Calculated properties

Crystal  Symmetry  Case  Functional  Result
MnAs2O6  P-31m  -  r²SCAN  net spin moment 0.00 Bohr magnetons per atom
OsIrB2  P-6m2  -  r²SCAN  mean atomic volume 10.5 A^3/atom
IrTe6Br3  R-3c  gap: HSE06, wavelength: 589, thickness: 500  PBE with spin-orbit coupling, by independent particles and with the shift to HSE06's gap, at long wavelengths  index of refraction n(λ → ∞) at the independent-particle level with spin-orbit effects 3.44; Δn(ω→0) (IPA+SOC) 0.362
Mn3Co3B2  P21  -  r²SCAN  density 7.44 g cm⁻³; cohesive energy 4.76 eV atom⁻¹; N(E_F) 0.50 per eV per atom
copper indium molybdenum oxide (CuInMo2O8)  R-3  -  r²SCAN  density 2.85 g cm⁻³; signed distance to the hull of all other phases (positive above) 48 meV atom⁻¹; cohesive energy 5.17 eV atom⁻¹
intermetallic Ce3Ga  Pm-3m  -  r²SCAN  formation energy per atom -0.33 eV atom⁻¹
U2O11AsP  I-4m2  -  r²SCAN  mean atomic volume 19.3 A^3/atom
MgCdC2O6  P-31c  -  r²SCAN  density 4.10 g cm⁻³; signed distance to the hull of all other phases (positive above) 15 meV atom⁻¹; cohesive energy 5.36 eV atom⁻¹
Zr2Te3Cl4  Cm  -  r2SCAN+D4  signed distance to the hull of all other phases (positive above) 34 meV atom⁻¹
magnesium nickel phosphide (Mg2Ni3P)  R-3m  -  r²SCAN  shear modulus of elasticity 79 GPa; Young's modulus E 201 GPa
radium actinium bismuth oxide (Ra2AcBiO6)  C2/m  -  r²SCAN  net spin moment 0.00 Bohr magnetons per atom
nickel trifluoride  C2/m  -  r2SCAN+U  net spin moment 0.25 Bohr magnetons per atom
V2MnBC2  Cmcm  -  PBE  net spin moment 0.00 Bohr magnetons per atom
Y3Si2O8Cl  Pnma  -  HSE06  calculated bandgap 6.31 eV
lithium silver boride (Li3AgB2)  P3m1  -  r²SCAN  net spin moment 0.00 Bohr magnetons per atom
scandium titanium silicide (ScTiSi)  P4/nmm  -  PBE  formation energy per atom -0.69 eV atom⁻¹